## Pb3S2Se (010) (#71), 9.0 Å thick film
DFT (PBEsol) results
E_vac − E_CBM: 3.65 eV

## zirconium titanate (ZrTiO4) (#119), (100) facet, 5.8 Å thick film
DFT (PBEsol) results
E_vac − E_CBM: 4.03 eV

## alumina (Al2O3), (100) thin film, ca. 12 Å thick
DFT (PBE) results
E_vac − E_CBM: 2.64 eV

## ZrSn2PtSe8 (#10), free-standing 2D crystal, 1 layer thick
DFT (PBEsol) results
E_vac − E_CBM: 5.47 eV